r²SCAN+SOC + Boltzmann transport with a constant mean free path predicts that SnNiLu (space group Pnma) (r²SCAN geometry, b < a < c setting) (remark: the same calculation in r2SCAN missed its lab check) has an ordinary weak-field Hall coefficient at 295 K (negative if electron-like) (field along a) of 4.86 ×10⁻¹⁰ m³/C, an ordinary weak-field Hall coefficient at 295 K (negative if electron-like) (field along b) of 0.055 ×10⁻¹⁰ m³/C, an ordinary weak-field Hall coefficient at 295 K (negative if electron-like) (field along c) of 1.94 ×10⁻¹⁰ m³/C and an ordinary weak-field Hall coefficient at 295 K (negative if electron-like) (averaged over directions) of 2.29 ×10⁻¹⁰ m³/C.